DFT results

m-Hf0.5Zr0.5O2 (001) slab in vacuum (P21/c, 6 cation layers), cations ordered in alternating Hf and Zr planes, 1 H2O per surface, in-plane cell area 27 Å² | LDA on r²SCAN+rVV10 geometries (remark: not checked against measurements; sensitive to the arrangement of H) | absolute vacuum-level difference between the two surfaces: 0.09 eV
a free-standing (101) film of 8 cation layers cut from non-polar orthorhombic (Pbcn) ZrO2, indexed on a 5.0 × 5.6 × 5.2 Å cell, with 3 H2O taken up on each face per 41 Å² cell | r²SCAN+rVV10 (remark: not checked against measurements; the Pbcn crystal isn't quite a minimum; sensitive to the arrangement of H) | absolute vacuum-level difference between the two surfaces: 0.00 eV
t-HfO2 (110) slab in vacuum (P42/nmc, 6 cation layers), orientation given for a 3.6 × 3.6 × 5.2 Å bulk cell, each surface carrying 4 adsorbed H2O per 26 Å² | LDA on r²SCAN+rVV10 geometries (remark: not checked against measurements; some molecules are loosely bound and turn easily; sensitive to the arrangement of H) | absolute vacuum-level difference between the two surfaces: 0.01 eV